Within PBEsol, bcc tungsten is found to have a DOS near E_F (about ±0.2 eV) of 0.456 states/eV per atom, a mean Fermi velocity ⟨v_F⟩ of 8.238 10⁵ m/s, a Voigt–Reuss–Hill shear modulus of 156.7 GPa, an E_VRH of 404.8 GPa, a second-order elastic constant C11 of 544.0 GPa and a second-order elastic constant C12 of 214.1 GPa. When it is measured, the shear modulus is 152 GPa (bcc), the Young's modulus is 410 GPa (wire), the C11 is 501 GPa (bcc, single crystal, 298 K) and the C12 is 198 GPa (cubic, single crystal, 293 K). MnFeCo (space group P3m1) (+0.8% uniaxial strain along [11-20]) was studied in vdW-DF-cx, where its DOS near E_F (about ±0.2 eV) equals 1.401 states/eV per atom, its mean Fermi velocity ⟨v_F⟩ equals 2.867 10⁵ m/s, its spin polarisation near the Fermi level equals -2.30 % and its max. atomic spin moment m_s equals 0.663 μ_B. RuIr (space group P4/mmm) (+0.75% biaxial strain in the (001) plane) was studied in PBEsol, where its DOS near E_F (about ±0.2 eV) equals 0.911 states/eV per atom, its mean Fermi velocity ⟨v_F⟩ equals 6.861 10⁵ m/s, its ΔE vs. the undeformed cell equals 3.001 meV per atom and its direction-averaged in-plane stress σ_ip (positive for tension) equals 4.822 GPa. Within WC, C54 TiSi2 (space group Fddd) (+2.25% biaxial strain in the (001) plane) is found to have a DOS near E_F (about ±0.2 eV) of 0.364 states/eV per atom, a ΔE vs. the undeformed cell of 13.91 meV per atom and a direction-averaged in-plane stress σ_ip (positive for tension) of 6.672 GPa.